Computed values

Crystal & Symmetry & Case & Method & Result \\
\hline
HoZnPO & P4/nmm & H at an interstitial site & the study of a defect (r2SCAN, against HSE06's band edges) & formation energy of interstitial H⁺ at the valence-band top 0.99 eV; defect's formation energy in mid-gap, under the growth that favours it 1.99 eV \\
SrAg$_{2}$SiSe$_{4}$ & I222 & H at an interstitial site & r2SCAN+rVV10, against HSE06's band edges & formation energy of interstitial H⁺ at the valence-band top 2.05 eV \\
BaAgTeF & R$\bar{3}$m & H at an interstitial site & the study of a defect (r2SCAN+rVV10, against HSE06's band edges) & formation energy of interstitial H⁺ at the valence-band top 1.18 eV; defect's formation energy in mid-gap, under the growth that favours it 0.37 eV \\
BaYCuSe$_{3}$ & P2$_{1}$/m & H at an interstitial site & the study of a defect (r2SCAN, against HSE06's band edges) & formation energy of interstitial H⁺ at the valence-band top 1.01 eV; defect's formation energy in mid-gap, under the growth that favours it 1.76 eV \\
CaIn$_{2}$P$_{2}$ & P6$_{3}$/mmc & H at an interstitial site & r2SCAN, against HSE06's band edges & formation energy of interstitial H⁺ at the valence-band top 1.41 eV \\
YZnAsO & R$\bar{3}$m & H at an interstitial site & r2SCAN, against HSE06's band edges & formation energy of interstitial H⁺ at the valence-band top 1.70 eV \\
K$_{2}$Cu$_{2}$HfTe$_{4}$ & P4$_{2}$/mcm & H at an interstitial site & the study of a defect (r2SCAN, against HSE06's band edges) & formation energy of interstitial H⁺ at the valence-band top 1.26 eV \\
RbKCu2Te2 & Cm & interstitial H & the study of a defect (r2SCAN, against HSE06's band edges) & formation energy of interstitial H⁺ at the valence-band top 1.80 eV \\
SrAgCuTe$_{2}$ & Pnma & H at an interstitial site & r2SCAN, against HSE06's band edges & formation energy of interstitial H⁺ at the valence-band top 1.39 eV \\
Ba2CaSnTe4 & Cm & interstitial H & r2SCAN, against HSE06's band edges & formation energy of interstitial H⁺ at the valence-band top 1.03 eV \\
ordered Hg$_{0.8}$Cd$_{0.2}$Se & I$\bar{4}$m2 & H at an interstitial site & r2SCAN+rVV10, against HSE06's band edges & formation energy of interstitial H⁺ at the valence-band top 0.62 eV \\
Ca$_{4}$SnSe$_{4}$S & C2/m & H at an interstitial site & r2SCAN, against HSE06's band edges & formation energy of interstitial H⁺ at the valence-band top 1.11 eV \\
LaBiOSe$_{2}$ & P4/nmm & H at an interstitial site & r2SCAN+rVV10, against HSE06's band edges & formation energy of interstitial H⁺ at the valence-band top -0.05 eV \\
AgHg$_{2}$GaTe$_{4}$ & I$\bar{4}$2m & H at an interstitial site & r2SCAN, against HSE06's band edges & formation energy of interstitial H⁺ at the valence-band top 1.01 eV \\
zincblende HgS & - & H at an interstitial site & r2SCAN+rVV10, against HSE06's band edges & formation energy of interstitial H⁺ at the valence-band top 0.22 eV \\
ordered InSb$_{0.5}$P$_{0.5}$ & I$\bar{4}$2d & H at an interstitial site & r2SCAN, against HSE06's band edges & formation energy of interstitial H⁺ at the valence-band top 0.99 eV \\